amorphous InGaZnO₄ (a-InGaZnO₄), nearest metal to an H on metal at an O vacancy holding one H (charge +1) / r²SCAN (remark: such values missed their lab check; a learned potential made the glass; some sites aren't minima in HSE06; some sites include a lasting rearrangement of the glass) / absolute ⁶⁷Zn C_Q (mean of 17 sites where that metal is Zn) 21.5 MHz / lowest absolute value of C_Q(⁶⁷Zn) across 17 Zn-occupied sites 7.8 MHz / largest absolute ⁶⁷Zn NQCC (C_Q) of 17 sites with Zn in that position 53.9 MHz / site-to-site variation in the absolute ⁶⁷Zn quadrupole coupling constant C_Q (1σ, 17 zinc sites) 9.8 MHz / size of the quadrupole coupling C_Q of ⁶⁷Zn (mean over the 12 sites where it's bonded to 3 O and 1 H) 20.8 MHz / size of the quadrupole coupling C_Q of ⁶⁷Zn (mean over the 4 sites where it's bonded to 4 O and 1 H) 15.7 MHz